DFT results

| Crystal | Symmetry | System | Theory | Remark | Result |
|---|---|---|---|---|---|
| InGaZnO$_4$ | P2/m | N substitutional on O complexed with a H interstitial defect, Ga and Zn ordered in rows, charge 0, on the O site with 2 Ga at 1.90 Å and 2 Zn at 1.99 to 2.34 Å, atom: Zn with 4 O at 1.95 to 2.29 Å and 1 N at 2.01 Å, 2.0 Å from the defect | HSE06 ΔSCF on r2SCAN geometries | such values missed their lab check, which had only other elements | core-level Zn 2p binding-energy shift (relative to the perfect crystal) -0.10 eV |
| amorphous multicomponent oxide with In, Ga and Zn cations in a mole ratio of 1:1:4 | - | Zn atom (neighbours O at 1.92, 1.99, 2.06 and 2.16 Å; nearest metal Ga at 2.88 Å; 2.24 Å from the defect) at an O vacancy (charge +2; the missing O was bonded to 1 Ga and 3 Zn; nearest metals Zn at 2.2 Å, Zn at 2.4 Å, Ga at 2.4 Å, Zn at 2.6 Å and Ga at 3.1 Å) | r2SCAN ΔSCF | not checked against measurements; a learned potential made the glass; without the cell's charged background, about 0.2 eV higher per unit of positive charge | core-level Zn 2p binding-energy shift (relative to its element's mean in the defect-free film) 0.70 eV |
| amorphous multicomponent oxide with In, Ga and Zn cations in a mole ratio of 2:1:1 | - | Zn atom (with a share of the trapped electrons; neighbours O at 1.88, 2.04 and 2.25 Å; nearest metal In at 2.86 Å; 1.59 Å from the defect) at an O vacancy (charge 0; the missing O was bonded to 2 In and 2 Zn; nearest metals Zn at 1.6 Å, In at 1.9 Å, In at 2.2 Å, Zn at 2.4 Å and In at 3.5 Å) | LAK ΔSCF on r2SCAN geometries | not checked against measurements; a learned potential made the glass | core-level Zn 2p binding-energy shift (relative to its element's mean in the defect-free film) 0.46 eV |
| ZnO | - | S substitutional on O complexed with a Li interstitial defect, charge +1, atom: Zn with 3 O at 1.90 to 2.03 Å, 1 S at 2.27 Å and 1 Li at 2.45 Å, 2.3 Å from the defect | HSE06 ΔSCF on r2SCAN geometries | such values missed their lab check, which had only other elements | core-level Zn 2p binding-energy shift (relative to the perfect crystal) 0.85 eV |
| a-InZnO (In:Zn = 1:5) | - | Zn atom (with a share of the trapped electrons; neighbours O at 1.89, 1.98 and 2.06 Å; nearest metal Zn at 2.46 Å; 2.44 Å from the defect) at interstitial H (charge -1; as a hydroxyl; nearest metals Zn at 2.4 Å, Zn at 2.5 Å, Zn at 2.5 Å, Zn at 2.5 Å and Zn at 2.6 Å) | LAK ΔSCF on r2SCAN geometries | not checked against measurements; a learned potential made the glass; it may ionize in a larger cell; metals trap two of the electrons, and in HSE06 such forms are almost never as stable as charge +1; without the cell's charged background, about 0.2 eV higher per unit of positive charge | core-level Zn 2p binding-energy shift (relative to its element's mean in the defect-free film) -0.20 eV |
| amorphous multicomponent oxide with In, Ga and Zn cations in a mole ratio of 1:1:2 | - | nearest metal to an H on metal at an O vacancy holding two H (charge 0) | r2SCAN ΔSCF | not checked against measurements; a learned potential made the glass; some sites include a lasting rearrangement of the glass | core-level Zn 2p binding-energy shift (relative to its element's mean in the defect-free film, highest of 4 sites where that is Zn) 0.48 eV; scatter (1σ) of the core-level Zn 2p binding-energy shift (over 4 sites where that is Zn) 0.46 eV |
| a-GaZnO (Ga:Zn = 1:5) | - | Zn atom (with a share of the trapped electrons; neighbours O at 2.02, 2.03 and 2.10 Å; nearest metal Ga at 2.52 Å; 1.68 Å from the defect) at an O vacancy (charge 0; the missing O was bonded to 1 Ga and 2 Zn; nearest metals Ga at 1.6 Å, Zn at 1.7 Å, Zn at 2.4 Å, Zn at 2.8 Å and Zn at 2.8 Å) | LAK ΔSCF on r2SCAN geometries | not checked against measurements; a learned potential made the glass | core-level Zn 2p binding-energy shift (relative to its element's mean in the defect-free film) -0.44 eV |
| bilayer of a-Al$_2$O$_3$ on top of a-In$_3$GaZn$_2$O$_8$ | - | Zn atom (bonded to 3 O at 1.86 to 2.05 Å; 2.5 Å from the defect's centre; 1.9 Å into the amorphous In3GaZn2O8 from the interface) at an O vacancy with added F (charge +1; 2.6 Å into the amorphous In3GaZn2O8 from the interface) in a stack | HSE06 ΔSCF | atoms' shifts narrowly missed their lab check; one small model of the interface | core-level Zn 2p binding-energy shift (relative to the same atom without the defect) 0.72 eV |
| a-InZnO (In:Zn = 1:3) | - | Zn atom (neighbours O at 1.95, 1.98 and 1.99 Å; H at 1.64 Å; nearest metal Zn at 2.77 Å; 1.64 Å from the defect) at an O vacancy holding two H (charge 0; as two H on metals; the missing O was bonded to 1 In and 3 Zn; nearest metals Zn at 1.9 Å, Zn at 2.1 Å, Zn at 2.2 Å, In at 2.3 Å and Zn at 3.0 Å) | HSE06 ΔSCF on r2SCAN geometries | not checked against measurements; a learned potential made the glass | core-level Zn 2p binding-energy shift (relative to its element's mean in the defect-free film) -0.04 eV |
| amorphous In-Ga-Zn oxide (In:Ga:Zn = 5:1:6) | - | Zn atom (with a share of the trapped electrons; neighbours O at 1.93, 2.03 and 2.08 Å; nearest metal In at 2.59 Å; 4.19 Å from the defect) at interstitial H (charge -1; as a hydroxyl; nearest metals In at 2.6 Å, Zn at 2.6 Å, In at 2.7 Å, Zn at 2.7 Å and In at 2.8 Å) | r2SCAN ΔSCF | not checked against measurements; a learned potential made the glass; the structure isn't a minimum in HSE06; it may ionize in a larger cell; metals trap two of the electrons, and in HSE06 such forms are almost never as stable as charge +1; without the cell's charged background, about 0.2 eV higher per unit of positive charge | core-level Zn 2p binding-energy shift (relative to its element's mean in the defect-free film) 0.11 eV |
| amorphous multicomponent oxide with In, Ga and Zn cations in a mole ratio of 1:2:1 | - | Zn atom (neighbours O at 1.86, 1.96, 2.05, 2.21 and 2.31 Å; nearest metal Ga at 2.84 Å), quenched structure 1, no defects | HSE06 ΔSCF on r2SCAN geometries | not checked against measurements; a learned potential made the glass | core-level Zn 2p binding-energy shift (relative to its element's mean in the defect-free film) -0.18 eV |
| amorphous multicomponent oxide with In, Ga and Zn cations in a mole ratio of 4:2:3 | - | Zn atom (neighbours O at 1.93, 1.95, 2.02 and 2.05 Å; nearest metal In at 3.04 Å; 2.35 Å from the defect) at interstitial H (charge +1; as a hydroxyl; nearest metals Zn at 2.4 Å, Zn at 2.5 Å, Ga at 2.6 Å, In at 2.7 Å and In at 2.8 Å) | HSE06 ΔSCF on r2SCAN geometries | not checked against measurements; a learned potential made the glass; without the cell's charged background, about 0.2 eV higher per unit of positive charge | core-level Zn 2p binding-energy shift (relative to its element's mean in the defect-free film) 0.28 eV |